Computed values

[r2SCAN+rVV10 with HSE06 band edges] K2Te (dipotassium telluride) [Fm-3m], vacant potassium site (Va_{K}) (remark: further charges may be stable): (−/0) thermodynamic transition level above the valence band edge = 1.18 eV, (−/0) thermodynamic transition level below the conduction band edge = 1.82 eV
[r2SCAN+rVV10 with HSE06 band edges] ordered ZnTe0.5Se0.5 [I-42d], tellurium on the zinc site (Te_{Zn}): 0–0 transition energy for hole capture starting from charge state -1 = 1.52 eV, relaxation energy E_rel (hole capture, initial charge -1) = 0.71 eV, average vibrational quantum for hole capture by a center of charge -1 = 12 meV, lower bound on the Huang–Rhys factor S for hole capture in charge state -1 = 60.2, classical barrier ΔEb for non-radiative hole capture in the -1 charge state = 0.23 eV, photoluminescence peak energy for radiative recombination of a valence-band hole with the defect in charge state -1 = 0.81 eV
[r2SCAN with HSE06 band edges] sillimanite (Al2SiO5) [Pnma], silicon on the aluminum site (Si_{Al}), growth environment most conducive to this defect, lattice site 4c (0.15, 0.25, 0.36): E_f(q = +1, EF = E_VBM) = -3.54 eV, E_f(q = -1, EF = E_VBM) = 9.17 eV
[DFT-r2SCAN] V12O29 [C2/m]: ΔEf = -2.48 eV per atom